| formula | case | functional | remark | min eig(P_ij), elastic dipole tensor, q = +1, E_F − E_VBM = 0 (positive for expansion) [eV] | intermediate principal value of the elastic dipole tensor (positive = expansive) for charge state +1, Fermi level at the VBM [eV] | elastic dipole tensor, max. principal value (q = +1, E_F at VBM, > 0 for expansion) [eV] |
|---|---|---|---|---|---|---|
| sapphire (Al2O3) | germanium-magnesium pair (Ge_Al–Mg_Al), lowest-energy structure taken separately for each charge | HSE06 | the supercell may bias an open shell's anisotropy; not checked against measurements | 6.0 | 9.9 | 16.4 |